First-principles data

[HISS] interstitial O near the interface of Si2N2O on Si(001), 0.6 Å into the Si from interface 2, bonded to 2 Si at charge 0, bonded to 2 Si at charge -2 (remark: one site in one model; its rebonding leaves an atom further out short of a bond; the defect moves or rebonds away from this site; the same calculation in HSE06 missed its lab check): effective Hubbard correlation energy U of the defect at charge -1 = -4.62 eV